Simulation summary

aluminum–yttrium co-doped tetragonal ZrO₂ (P42/nmc), on 3.12% and 3.12% of cation sites respectively, with 1.56% of O sites vacant as compensation, fully relaxed, single Zr₃₀AlYO₆₃ SQS
functional: r2SCAN+rVV10
average Bader charge per Al atom: 2.59 e
average Bader charge per Zr atom: 2.69 e
average Bader charge per Y atom: 2.26 e
average Bader charge per O atom: -1.36 e

HfO₂ in the tetragonal P42/nmc structure with Al replacing 6.25% of the cations and F replacing 3.12% of the anions, fully relaxed, single Hf₃₀Al₂O₆₂F₂ SQS
functional: r2SCAN+rVV10
average Bader charge per Al atom: 2.60 e
average Bader charge per Hf atom: 2.74 e
average Bader charge per O atom: -1.38 e
average Bader charge per F atom: -0.84 e

wz-Al₀.₈₃Sc₀.₁₇N with a cation-site Lu concentration of 2.08%, fully relaxed, single Al₃₉Sc₈LuN₄₈ SQS
functional: r2SCAN+rVV10
average Bader charge per Al atom: 2.50 e
average Bader charge per Lu atom: 1.91 e
average Bader charge per Sc atom: 1.88 e
average Bader charge per N atom: -2.38 e

zinc and vanadium co-doped AlN, rocksalt phase, at 16.7% and 8.33% of the cation sites, respectively, fully relaxed, single Al₃₆Zn₈V₄N₄₈ SQS
functional: r2SCAN+rVV10
average Bader charge per Al atom: 2.54 e
average Bader charge per V atom: 2.02 e
average Bader charge per Zn atom: 1.21 e
average Bader charge per N atom: -2.27 e

AlN (wurtzite), Mg content 16.7% and Ti content 16.7% of cation sites, (0001) film, 0% biaxial strain, one Al₃₂Mg₈Ti₈N₄₈ SQS
functional: r2SCAN+rVV10
average Bader charge per Al atom: 2.50 e
average Bader charge per Mg atom: 1.70 e
average Bader charge per Ti atom: 2.04 e
average Bader charge per N atom: -2.29 e

aluminum–titanium co-doped tetragonal Hf₀.₅Zr₀.₅O₂ (P42/nmc), on 12.5% and 6.25% of cation sites respectively, with 3.12% of O sites vacant as compensation, fully relaxed, single Hf₁₃Zr₁₃Al₄Ti₂O₆₂ SQS
functional: r2SCAN+rVV10
average Bader charge per Al atom: 2.59 e
average Bader charge per Hf atom: 2.73 e
average Bader charge per Zr atom: 2.68 e
average Bader charge per Ti atom: 2.32 e
average Bader charge per O atom: -1.38 e

layered h-AlN (constrained flat) doped with 4.17 cat.% Hf and with C on 4.17% of the anion sites, fully relaxed, single Al₄₆Hf₂C₂N₄₆ SQS
functional: r2SCAN+rVV10
average Bader charge per Al atom: 2.52 e
average Bader charge per Hf atom: 2.31 e
average Bader charge per N atom: -2.50 e
average Bader charge per C atom: -2.94 e

AlN (wurtzite), Ca content 16.7% and Zr content 16.7% of cation sites, (0001) film, 0% biaxial strain, one Al₃₂Ca₈Zr₈N₄₈ SQS
functional: r2SCAN+rVV10
average Bader charge per Al atom: 2.48 e
average Bader charge per Ca atom: 1.43 e
average Bader charge per Zr atom: 2.27 e
average Bader charge per N atom: -2.27 e

wurtzite AlN with Mg on 16.7% of the cation sites and Si on 16.7% of the cation sites, (0001) film at -1% biaxial strain, one quasi-random Al32Mg8Si8N48 cell
functional: r2SCAN+rVV10
average Bader charge per Al atom: 2.50 e
average Bader charge per Mg atom: 1.69 e
average Bader charge per Si atom: 3.15 e
average Bader charge per N atom: -2.47 e

Al₀.₆₇Sc₀.₃₃N, layered hexagonal, buckling suppressed by constraint, La dopant on 16.7% of cation sites, lattice-matched in plane to wurtzite (0001), biaxially strained by 0%, one SQS supercell (Al₂₄Sc₁₆La₈N₄₈)
functional: r2SCAN+rVV10
average Bader charge per Al atom: 2.48 e
average Bader charge per Sc atom: 1.86 e
average Bader charge per La atom: 1.77 e
average Bader charge per N atom: -2.16 e

layered hexagonal (held flat) AlN with Mg on 4.17% of the cation sites and Sn on 4.17% of the cation sites, stress-free, one quasi-random Al44Mg2Sn2N48 cell
functional: r2SCAN+rVV10
average Bader charge per Al atom: 2.53 e
average Bader charge per Mg atom: 1.71 e
average Bader charge per Sn atom: 2.20 e
average Bader charge per N atom: -2.48 e

zinc blende Al0.67Sc0.33N with Y on 8.33% of the cation sites, stress-free, one quasi-random Al28Sc16Y4N48 cell
functional: r2SCAN+rVV10
average Bader charge per Al atom: 2.48 e
average Bader charge per Sc atom: 1.86 e
average Bader charge per Y atom: 1.94 e
average Bader charge per N atom: -2.23 e

aluminum and gadolinium co-doped monoclinic HfO₂ (P21/c) on 3.12% and 3.12% of cation sites respectively, with 1.56% of O sites vacant for charge compensation, fully relaxed, single Hf₃₀AlGdO₆₃ SQS
functional: r2SCAN+rVV10
average Bader charge per Al atom: 2.59 e
average Bader charge per Hf atom: 2.72 e
average Bader charge per Gd atom: 2.20 e
average Bader charge per O atom: -1.37 e

vacancy-compensated Be-doped zinc-blende AlN (12.5% of cation sites substituted, 4.17% of N sites vacant), fully relaxed, single Al₄₂Be₆N₄₆ SQS
functional: r2SCAN+rVV10
average Bader charge per Al atom: 2.48 e
average Bader charge per Be atom: 1.72 e
average Bader charge per N atom: -2.49 e

Al₀.₇₅Sc₀.₂₅N (wurtzite), Ca content 8.33% and Ti content 8.33% of cation sites, fully relaxed, single Al₂₈Sc₁₂Ti₄Ca₄N₄₈ SQS
functional: r2SCAN+rVV10
average Bader charge per Al atom: 2.49 e
average Bader charge per Ti atom: 2.03 e
average Bader charge per Sc atom: 1.88 e
average Bader charge per Ca atom: 1.43 e
average Bader charge per N atom: -2.21 e

AlN (wurtzite), Li content 4.17% and Si content 8.33% of cation sites, fully relaxed, single Al₄₂Si₄Li₂N₄₈ SQS
functional: r2SCAN+rVV10
average Bader charge per Al atom: 2.50 e
average Bader charge per Si atom: 3.16 e
average Bader charge per Li atom: 0.87 e
average Bader charge per N atom: -2.49 e

wurtzite Al0.67Sc0.33N with Ga on 16.7% of the cation sites, (0001) film at -3% biaxial strain, one quasi-random Al24Sc16Ga8N48 cell
functional: r2SCAN+rVV10
average Bader charge per Al atom: 2.50 e
average Bader charge per Sc atom: 1.87 e
average Bader charge per Ga atom: 1.64 e
average Bader charge per N atom: -2.14 e

AlN (wurtzite), Ca content 16.7% and Si content 16.7% of cation sites, (0001) film, +3% biaxial strain, one Al₃₂Ca₈Si₈N₄₈ SQS
functional: r2SCAN+rVV10
average Bader charge per Al atom: 2.48 e
average Bader charge per Ca atom: 1.44 e
average Bader charge per Si atom: 3.10 e
average Bader charge per N atom: -2.41 e

AlN, layered hexagonal, buckling suppressed by constraint, Sc dopant on 33.3% of cation sites, lattice-matched in plane to wurtzite (0001), biaxially strained by 0%, one SQS supercell (Al₃₂Sc₁₆N₄₈)
functional: r2SCAN+rVV10
average Bader charge per Al atom: 2.52 e
average Bader charge per Sc atom: 1.85 e
average Bader charge per N atom: -2.29 e

Al₀.₇₅Sc₀.₂₅N in the NaCl (B1) structure containing 8.33% gallium on the metal sites, fully relaxed, single Al₃₂Sc₁₂Ga₄N₄₈ SQS
functional: r2SCAN+rVV10
average Bader charge per Al atom: 2.53 e
average Bader charge per Sc atom: 1.90 e
average Bader charge per Ga atom: 1.73 e
average Bader charge per N atom: -2.30 e

AlN:Zn (layered hexagonal, planarity enforced, Zn = 18.8% of cations, compensating V_N = 6.25% of N sites), fully relaxed, single Al₃₉Zn₉N₄₅ SQS
functional: r2SCAN+rVV10
average Bader charge per Al atom: 2.52 e
average Bader charge per Zn atom: 1.08 e
average Bader charge per N atom: -2.40 e

AlN (wurtzite), Zn content 8.33% and Ti content 8.33% of cation sites, (0001) film, +1% biaxial strain, one Al₄₀Zn₄Ti₄N₄₈ SQS
functional: r2SCAN+rVV10
average Bader charge per Al atom: 2.50 e
average Bader charge per Zn atom: 1.10 e
average Bader charge per Ti atom: 2.05 e
average Bader charge per N atom: -2.34 e

AlN in the NaCl (B1) structure containing 6.25% boron on the metal sites, fully relaxed, single Al₄₅B₃N₄₈ SQS
functional: r2SCAN+rVV10
average Bader charge per Al atom: 2.54 e
average Bader charge per B atom: 2.26 e
average Bader charge per N atom: -2.53 e

AlN (wurtzite), Li content 16.7% and V content 16.7% of cation sites, fully relaxed, single Al₃₂Li₈V₈N₄₈ SQS
functional: r2SCAN+rVV10
average Bader charge per Al atom: 2.50 e
average Bader charge per Li atom: 0.88 e
average Bader charge per V atom: 1.96 e
average Bader charge per N atom: -2.14 e